{"compound": "the reaction CCHCHCHC* → CHCHC* + CHC* on Ir(100)", "method": "harmonic transition-state theory on rev-vdW-DF2", "remark": "this method missed its lab check on barriers", "log10 of the forward rate constant in s⁻¹ at 200 °C": 1.4, "log10 of the forward rate constant in s⁻¹ at 300 °C": 3.5, "log10 of the forward rate constant in s⁻¹ at 400 °C": 4.9, "log₁₀(k_−1/s⁻¹), reverse step, per site with θ = 1 for each reacting adsorbate, T = 300 °C": 2.1}
{"compound": "Al(CH3)3_ad → Al(CH3)2_ad + CH3_ad on Cl-precovered Al3Ta(110) (Al-term., 8.6 Cl_ad/nm²)", "system": "slab area 1.4 × 10⁻¹⁴ cm² per cell", "method": "harmonic transition-state theory on RPBE//rev-vdW-DF2", "remark": "the surface itself rearranges; the layer rearranges into a lower form than its reference; the layer has a lower arrangement that the search missed; counts from the reactant's rearranged layer; the top may be too high, as its layer is in a higher form than the reactant's; may include a further rebuilding of the surface; only an estimate, as no saddle converged; the reactant is unbound in this method, so this means little", "log10 of the forward rate constant in s⁻¹ at 200 °C": -0.3, "log10 of the forward rate constant in s⁻¹ at 300 °C": 1.7, "log10 of the forward rate constant in s⁻¹ at 400 °C": 3.1}
{"compound": "surface reaction CHCCHC(a) → CCHCC(a) + H(a) on the Si termination of HfSi(210) (unit cell axes b < c < a)", "method": "harmonic transition-state theory on optB88-vdW//rev-vdW-DF2", "remark": "the same calculation in rev-vdW-DF2 missed its lab check on barriers", "log10 of the forward rate constant in s⁻¹ at 200 °C": 2.2, "log10 of the forward rate constant in s⁻¹ at 300 °C": 4.2, "log10 of the forward rate constant in s⁻¹ at 400 °C": 5.6, "log₁₀(k_−1/s⁻¹), reverse step, per site with θ = 1 for each reacting adsorbate, T = 300 °C": 8.1}
{"compound": "the reaction HCHO* → CH2* + O* on Ru(0001) precovered with 5.9 Cl per nm²", "system": "1.02 nm² cell", "method": "harmonic transition-state theory on RPBE//rev-vdW-DF2", "log10 of the forward rate constant in s⁻¹ at 200 °C": 2.4, "log10 of the forward rate constant in s⁻¹ at 300 °C": 4.3, "log10 of the forward rate constant in s⁻¹ at 400 °C": 5.7, "log₁₀(k_−1/s⁻¹), reverse step, per site with θ = 1 for each reacting adsorbate, T = 300 °C": -3.5}
{"compound": "reaction Mo(CH2CHCH2)Cp(CO)2* → Mo(CH2CHCH2)(CO)2* + (Cp)* on Mo(321) precovered with 1.8 CH2CHCH2 per nm²", "system": "slab area 1.67 × 10⁻¹⁴ cm² per cell", "method": "harmonic transition-state theory on optB88-vdW//rev-vdW-DF2", "remark": "the same calculation in rev-vdW-DF2 missed its lab check on clean surfaces' barriers; the layer rearranges into a higher form than its reference, and a lower one may exist; an adsorbate's ring lies on the surface, and has nearly left its metal; the search may have missed a lower arrangement of the layer; may be too fast, as any rise to the separated fragments isn't counted", "log10 of the forward rate constant in s⁻¹ at 200 °C": 7.1, "log10 of the forward rate constant in s⁻¹ at 300 °C": 8.2, "log10 of the forward rate constant in s⁻¹ at 400 °C": 8.9}
{"compound": "reaction ZrCp2Cl2* + AlI2* → ZrCp2Cl* + AlClI2* on Al-terminated D023-ZrAl3(110)", "method": "harmonic transition-state theory on rev-vdW-DF2", "remark": "this method missed its lab check on barriers; a lower minimum lies just before the saddle", "log10(kf/s⁻¹) at 200 °C, per site at unit coverages": 13.0, "log10(kf/s⁻¹) at 300 °C, per site at unit coverages": 12.8, "log10(kf/s⁻¹) at 400 °C, per site at unit coverages": 12.6}
{"compound": "reaction NiCp(NO)* → Ni(Cp)* + NO* on Al/Ni-terminated NiAl(110) precovered with 10.7 H per nm²", "system": "slab area 0.94 × 10⁻¹⁴ cm² per cell", "method": "harmonic transition-state theory on optB88-vdW//rev-vdW-DF2", "remark": "the same calculation in rev-vdW-DF2 missed its lab check on clean surfaces' barriers; the layer rearranges into a higher form than its reference, and a lower one may exist; the barrier may be too high, as the path starts above the reactants' lowest state; may be too fast, as any rise to the separated fragments isn't counted", "log10 of the forward rate constant in s⁻¹ at 200 °C": 3.2, "log10 of the forward rate constant in s⁻¹ at 300 °C": 4.9, "log10 of the forward rate constant in s⁻¹ at 400 °C": 6.1}
{"compound": "the reaction CNH2* → NH2* + C* on Si-terminated Mo5Si3(110)", "method": "harmonic transition-state theory on optB88-vdW//rev-vdW-DF2", "remark": "the same calculation in rev-vdW-DF2 missed its lab check on barriers", "log10 of the forward rate constant in s⁻¹ at 200 °C": -5.5, "log10 of the forward rate constant in s⁻¹ at 300 °C": -2.3, "log10 of the forward rate constant in s⁻¹ at 400 °C": 0.0, "log₁₀(k_−1/s⁻¹), reverse step, per site with θ = 1 for each reacting adsorbate, T = 300 °C": -1.8}
{"compound": "reaction Rh(acac)3* → Rh(acac)2* + acac* on Rh(111) predosed with 3.2 C2H5 per nm²", "system": "1.57 nm² cell, acac: acetylacetonate", "method": "harmonic transition-state theory on r2SCAN+rVV10//rev-vdW-DF2", "remark": "the same calculation in rev-vdW-DF2 missed its lab check on clean surfaces' barriers; the energy of spin polarization is rev-vdW-DF2's; DFT didn't follow the whole path; the slab's lower magnetic state isn't used; may be too fast, as any rise to the separated fragments isn't counted", "log10 of the forward rate constant in s⁻¹ at 200 °C": -3.4, "log10 of the forward rate constant in s⁻¹ at 300 °C": -0.4, "log10 of the forward rate constant in s⁻¹ at 400 °C": 1.7}
{"compound": "Si3H8(a) → SiH3SiH2(a) + SiH3(a) on Si-terminated NiSi2(111) with 5.2 adsorbed CH2CHCH2 per nm²", "system": "slab area 1.15 × 10⁻¹⁴ cm² per cell", "method": "harmonic transition-state theory on optB88-vdW//rev-vdW-DF2", "remark": "the same calculation in rev-vdW-DF2 missed its lab check on clean surfaces' barriers; the surface itself rearranges; the layer has a lower arrangement that the search missed; the search may have missed a lower arrangement of the layer; no saddle, and the path may rise further", "log10 of the forward rate constant in s⁻¹ at 200 °C": -16.6, "log10 of the forward rate constant in s⁻¹ at 300 °C": -11.1, "log10 of the forward rate constant in s⁻¹ at 400 °C": -7.3}
{"compound": "reaction MoBr* + H* → Mo* + HBr* on Mo/Si-terminated tetragonal MoSi2(110)", "method": "harmonic transition-state theory on r2SCAN+rVV10//rev-vdW-DF2", "remark": "the same calculation in rev-vdW-DF2 missed its lab check on barriers; a lower path, on which other bonds change too, may exist", "log10(kf/s⁻¹) at 200 °C, per site at unit coverages": -10.6, "log10(kf/s⁻¹) at 300 °C, per site at unit coverages": -6.5, "log10(kf/s⁻¹) at 400 °C, per site at unit coverages": -3.6, "log₁₀(k_−1/s⁻¹), reverse step, per site with θ = 1 for each reacting adsorbate, T = 300 °C": 11.2}
{"compound": "the reaction HfCp2(NH)* → HfCp2N* + H* on Hf/N-terminated HfN(100)", "method": "harmonic transition-state theory on rev-vdW-DF2", "remark": "this method missed its lab check on barriers; an adsorbate's ring lies on the surface, and has nearly left its metal", "log10 of the forward rate constant in s⁻¹ at 200 °C": -5.1, "log10 of the forward rate constant in s⁻¹ at 300 °C": -2.0, "log10 of the forward rate constant in s⁻¹ at 400 °C": 0.2, "log₁₀(k_−1/s⁻¹), reverse step, per site with θ = 1 for each reacting adsorbate, T = 300 °C": -0.5}
{"compound": "CH2C(CH2)NH2* → CH2C(CH2)NH* + H* on the Ni/Si-terminated NiSi(010) surface (lattice parameters b < a < c)", "method": "harmonic transition-state theory on optB88-vdW//rev-vdW-DF2", "remark": "the same calculation in rev-vdW-DF2 missed its lab check on barriers", "log10 of the forward rate constant in s⁻¹ at 200 °C": 5.2, "log10 of the forward rate constant in s⁻¹ at 300 °C": 6.5, "log10 of the forward rate constant in s⁻¹ at 400 °C": 7.4, "log₁₀(k_−1/s⁻¹), reverse step, per site with θ = 1 for each reacting adsorbate, T = 300 °C": 2.9}
{"compound": "dissociation of Ni(CH3C(O)CHC(CH2)O)* into Ni* and CH3C(O)CHC(CH2)O* on Al-terminated Ni2Al3(10-11)", "method": "harmonic transition-state theory on optB88-vdW//rev-vdW-DF2", "remark": "the same calculation in rev-vdW-DF2 missed its lab check on barriers; the saddle is mainly another motion than the bond's breaking", "log10 of the forward rate constant in s⁻¹ at 200 °C": 5.0, "log10 of the forward rate constant in s⁻¹ at 300 °C": 6.6, "log10 of the forward rate constant in s⁻¹ at 400 °C": 7.8, "log₁₀(k_−1/s⁻¹), reverse step, per site with θ = 1 for each reacting adsorbate, T = 300 °C": 0.5}
{"compound": "decomposition of Si3H8* to SiH3SiHSiH3* + H* on Ru/Si-terminated RuSi(110) in the CsCl structure type, preloaded with 14.4 Si/nm²", "system": "slab area 0.97 × 10⁻¹⁴ cm² per cell", "method": "harmonic transition-state theory on r2SCAN+rVV10//rev-vdW-DF2", "remark": "the same calculation in rev-vdW-DF2 missed its lab check on clean surfaces' barriers; the surface itself rearranges", "log10 of the forward rate constant in s⁻¹ at 200 °C": 5.8, "log10 of the forward rate constant in s⁻¹ at 300 °C": 6.9, "log10 of the forward rate constant in s⁻¹ at 400 °C": 7.6, "log₁₀(k_−1/s⁻¹), reverse step, per site with θ = 1 for each reacting adsorbate, T = 300 °C": 3.4, "log10 of the reactive sticking probability at 300 °C": -5.6}
{"compound": "the reaction Zr(CH3)2Cp2* → Zr(CH3)2(Cp)* + (Cp)* on Si-terminated ZrSi2(021) (axes c < a < b)", "method": "harmonic transition-state theory on r2SCAN+rVV10//rev-vdW-DF2", "remark": "the same calculation in rev-vdW-DF2 missed its lab check on barriers; the path may rise further; only an estimate, as no saddle converged", "log10 of the forward rate constant in s⁻¹ at 200 °C": -10.3, "log10 of the forward rate constant in s⁻¹ at 300 °C": -6.4, "log10 of the forward rate constant in s⁻¹ at 400 °C": -3.6, "log₁₀(k_−1/s⁻¹), reverse step, per site with θ = 1 for each reacting adsorbate, T = 300 °C": -10.2, "log10 of the reactive sticking probability at 300 °C": -13.1}
{"compound": "dissociation of adsorbed SiH3CH3 into adsorbed CH3 and SiH3 on the Si-terminated (112) surface of tetragonal WSi2 carrying 12.9 O atoms per nm²", "system": "slab area 1.24 × 10⁻¹⁴ cm² per cell", "method": "harmonic transition-state theory on RPBE//rev-vdW-DF2", "remark": "the surface itself rearranges; the layer rearranges into a higher form than its reference, and a lower one may exist; may include a further rebuilding of the surface", "log10 of the forward rate constant in s⁻¹ at 200 °C": -28.5, "log10 of the forward rate constant in s⁻¹ at 300 °C": -21.4, "log10 of the forward rate constant in s⁻¹ at 400 °C": -16.5, "log₁₀(k_−1/s⁻¹), reverse step, per site with θ = 1 for each reacting adsorbate, T = 300 °C": -16.4, "log₁₀ of the reaction probability per gas-surface collision at 300 °C, without blocking by the layer": -38.0}
{"compound": "AlH(CH3)2* → AlH(CH3)* + CH3* on Cp-precovered (3.0 nm⁻²) Al/Sc-terminated Al3Sc(111)", "system": "slab area 2.03 × 10⁻¹⁴ cm² per cell", "method": "harmonic transition-state theory on r2SCAN+rVV10//rev-vdW-DF2", "remark": "the same calculation in rev-vdW-DF2 missed its lab check on clean surfaces' barriers; the surface itself rearranges; may include a further rebuilding of the surface", "log10 of the forward rate constant in s⁻¹ at 200 °C": 4.5, "log10 of the forward rate constant in s⁻¹ at 300 °C": 5.8, "log10 of the forward rate constant in s⁻¹ at 400 °C": 6.7, "log₁₀(k_−1/s⁻¹), reverse step, per site with θ = 1 for each reacting adsorbate, T = 300 °C": 3.7, "log₁₀ of the reaction probability per gas-surface collision at 300 °C, without blocking by the layer": -1.1}
{"compound": "Co(CO)3(NO)(ads) → Co(CO)2(NO)(ads) + CO(ads) on CoAl(110) (Al/Co termination, Al precoverage 14.3 nm⁻²)", "system": "slab area 0.91 × 10⁻¹⁴ cm² per cell", "method": "harmonic transition-state theory on rev-vdW-DF2", "remark": "this method missed its lab check on clean surfaces' barriers; the surface itself rearranges; the layer rearranges into a lower form than its reference; an adsorbed state may be short-lived; only an estimate, as no saddle converged; may be too fast, as any rise to the separated fragments isn't counted", "log10 of the forward rate constant in s⁻¹ at 200 °C": 8.8, "log10 of the forward rate constant in s⁻¹ at 300 °C": 9.6, "log10 of the forward rate constant in s⁻¹ at 400 °C": 10.1}
{"compound": "SiH2Cl2* dissociation to SiH2Cl* + Cl* on the (111) face of Si-terminated CoSi2 carrying 3.6 CO per nm²", "system": "slab area 1.12 × 10⁻¹⁴ cm² per cell", "method": "harmonic transition-state theory on r2SCAN+rVV10//rev-vdW-DF2", "remark": "the same calculation in rev-vdW-DF2 missed its lab check on clean surfaces' barriers", "log10 of the forward rate constant in s⁻¹ at 200 °C": 2.3, "log10 of the forward rate constant in s⁻¹ at 300 °C": 4.0, "log10 of the forward rate constant in s⁻¹ at 400 °C": 5.2, "log₁₀(k_−1/s⁻¹), reverse step, per site with θ = 1 for each reacting adsorbate, T = 300 °C": 0.9, "log₁₀ of the reaction probability per gas-surface collision at 300 °C, without blocking by the layer": -8.1}
{"compound": "decomposition of adsorbed TaBr5 to adsorbed TaBr4 and adsorbed Br on silicon-terminated TaSi2(10-12) with 11.8 preadsorbed silicon atoms per square nanometer", "system": "slab area 1.53 × 10⁻¹⁴ cm² per cell", "method": "harmonic transition-state theory on RPBE//rev-vdW-DF2", "remark": "may be too fast, as any rise to the separated fragments isn't counted", "log10 of the forward rate constant in s⁻¹ at 200 °C": 13.0, "log10 of the forward rate constant in s⁻¹ at 300 °C": 13.1, "log10 of the forward rate constant in s⁻¹ at 400 °C": 13.0, "log10 of the reactive sticking probability at 300 °C": -4.6}
{"compound": "dissociation of adsorbed CHCHCHC into adsorbed CCHCHC and H on the Al/Ru-terminated RuAl(110) surface", "method": "harmonic transition-state theory on RPBE//rev-vdW-DF2", "log10 of the forward rate constant in s⁻¹ at 200 °C": 11.1, "log10 of the forward rate constant in s⁻¹ at 300 °C": 11.4, "log10 of the forward rate constant in s⁻¹ at 400 °C": 11.7, "log₁₀(k_−1/s⁻¹), reverse step, per site with θ = 1 for each reacting adsorbate, T = 300 °C": 7.7}
{"compound": "step CH3NH2* → CH3* + NH2* on the θ phase of CuAl2, (101) facet, Al/Cu-terminated", "method": "harmonic transition-state theory on optB88-vdW//rev-vdW-DF2", "remark": "the same calculation in rev-vdW-DF2 missed its lab check on barriers", "log10 of the forward rate constant in s⁻¹ at 200 °C": -3.5, "log10 of the forward rate constant in s⁻¹ at 300 °C": -0.6, "log10 of the forward rate constant in s⁻¹ at 400 °C": 1.4, "log₁₀(k_−1/s⁻¹), reverse step, per site with θ = 1 for each reacting adsorbate, T = 300 °C": -8.3, "log10 of the reactive sticking probability at 300 °C": -8.3}
{"compound": "SiH4* → SiH3* + H* on F-precovered, Si-terminated Mo3Si(110) (17.7 F/nm²)", "system": "slab area 1.35 × 10⁻¹⁴ cm² per cell", "method": "harmonic transition-state theory on r2SCAN+rVV10//rev-vdW-DF2", "remark": "the same calculation in rev-vdW-DF2 missed its lab check on clean surfaces' barriers; the surface itself rearranges; it may split as it lands; the barrier may be too high, as the path starts above the reactants' lowest state; the layer rearranges into a higher form than its reference, and a lower one may exist", "log10 of the forward rate constant in s⁻¹ at 200 °C": -15.1, "log10 of the forward rate constant in s⁻¹ at 300 °C": -10.7, "log10 of the forward rate constant in s⁻¹ at 400 °C": -7.7}
{"compound": "acac* + HCOOH* → Hacac* + HCOO* on Pt(111)", "system": "Hacac: acetylacetone (enol), acac: acetylacetonate", "method": "harmonic transition-state theory on RPBE//rev-vdW-DF2", "log10(kf/s⁻¹) at 200 °C, per site at unit coverages": 11.5, "log10(kf/s⁻¹) at 300 °C, per site at unit coverages": 11.6, "log10(kf/s⁻¹) at 400 °C, per site at unit coverages": 11.7, "log₁₀(k_−1/s⁻¹), reverse step, per site with θ = 1 for each reacting adsorbate, T = 300 °C": 11.4}
{"compound": "reaction Co(Me-amd)2* → Co(CH3NC(CH3)NCH2)(Me-amd)* + H* on Co/Si-terminated CoSi(100) precovered with 6.4 Cl per nm²", "system": "1.56 nm² cell, Me-amd: N,N'-dimethylacetamidinate", "method": "harmonic transition-state theory on rev-vdW-DF2", "remark": "this method missed its lab check on clean surfaces' barriers; the barrier may be far too high, as the path may not begin at the reactant's lowest pose; the surface itself rearranges; the layer rearranges into a higher form than its reference, and a lower one may exist; the barrier may be too low, as DFT didn't follow the whole path; may be too fast, as any rise to the separated fragments isn't counted", "log10 of the forward rate constant in s⁻¹ at 200 °C": 4.5, "log10 of the forward rate constant in s⁻¹ at 300 °C": 6.0, "log10 of the forward rate constant in s⁻¹ at 400 °C": 7.1, "log₁₀ of the reaction probability per gas-surface collision at 300 °C, without blocking by the layer": 0.0}
{"compound": "reaction cyclo[CH2CH2CHCHCH]* → CpH* + H* on Al/Cu-terminated η2-CuAl(001) (axes b < c < a)", "method": "harmonic transition-state theory on rev-vdW-DF2", "remark": "this method missed its lab check on barriers", "log10 of the forward rate constant in s⁻¹ at 200 °C": 2.8, "log10 of the forward rate constant in s⁻¹ at 300 °C": 4.7, "log10 of the forward rate constant in s⁻¹ at 400 °C": 6.0, "log₁₀(k_−1/s⁻¹), reverse step, per site with θ = 1 for each reacting adsorbate, T = 300 °C": 4.7}